DFT results

Compound & Space group & Functional & Orbital moment of Cr for c-axis magnetisation [μB] & Orbital moment of Mn for c-axis magnetisation [μB] & mL(Cr) with spins along the a direction [μB] & mL(Mn) with spins along the a direction [μB] \\
\hline
CrMn2Ni & P4/mmm & r2SCAN + SOC & -0.012 & 0.010 & -0.012 & 0.010 \\